Computed values

Mo(NMe2)4 adsorbed on Ru(0001), with a quarter layer of O in hcp hollows (2×2), molecular adsorbate, areal density 0.99 nm⁻²; r2SCAN+rVV10 (remark: partly dissociated, with a bond stretched by over 18%); shortest bond from adsorbate Mo to surface Ru 2.48 Å; shortest bond from adsorbate N to surface Ru 2.24 Å; shortest bond from adsorbate Mo to surface O 2.15 Å; largest change in Mo-N bond length on adsorption 0.405 Å; largest change in C-N bond length on adsorption 0.023 Å; largest change in C-H bond length on adsorption -0.016 Å